Simulation summary

formula, space group, theory, result, measured
Ba2Sr2Ti3GeO12, R-3m, DFT (r2SCAN), volumetric mass density 5.52 g cm⁻³; ΔE vs. competing phases 51 meV per atom; cohesive energy Ec 6.14 eV per atom, -
Al, Im-3m, DFT (r2SCAN), volumetric mass density 2.76 g cm⁻³; ΔE vs. competing phases 114 meV per atom; cohesive energy Ec 3.48 eV per atom; electronic DOS g(EF) 0.39 per eV per atom, "Al (Fm-3m): cohesive energy = 3.34 eV per atom (0 K); Al (phase not stated): density = 2.7 g/cm³ (4.2 K, 99.7% purity)"